DFT results

| Crystal | Space group | Case | Theory | Remark | Hf-177 isotropic HFCC [MHz] | ¹⁷⁷Hf dipolar HFC A_dip (A∥ = A_iso + 2A_dip) [MHz] |
|---|---|---|---|---|---|---|
| HfO2 | Pca21 | W on Hf's site, charge 0, spin 1, about C1 symmetry, nucleus: Hf with 7 O at 2.03 to 2.25 Å, 3.48 Å from the atom with the most spin | HSE | hardly checked against measurements for such a metal; the electron may be partly the host's own; the isotropic part lacks core polarization | 6.88 | 0.32 |